Computed values

We ran DFT-r2SCAN on an In atom (bonded to 5 O at 2.09 to 2.21 Å) in am-In2O3 (pristine structure from quench run 6) (remark: such values missed their lab check, which had only other elements; a learned potential made the glass) and found that its C_Q (e²qQ/h) of ¹¹⁵In is 317 MHz and its electric field gradient asymmetry parameter is 0.25. When an In atom (bonded to 4 O and 1 H; to 5 O without the defect; 1.92 Å from the defect) at interstitial H (charge -1; as H on metal; nearest metals Ga at 1.8 Å, In at 1.9 Å, Ga at 2.8 Å, Ga at 3.0 Å and Zn at 3.2 Å) in non-crystalline In–Ga–Zn oxide with [In]:[Ga]:[Zn] = 1:4:1 is calculated with HSE06 on r²SCAN geometries (remark: such values missed their lab check, which had only other elements; a learned potential made the glass; usually not the lowest form at this charge), the C_Q (e²qQ/h) of ¹¹⁵In is 165 MHz.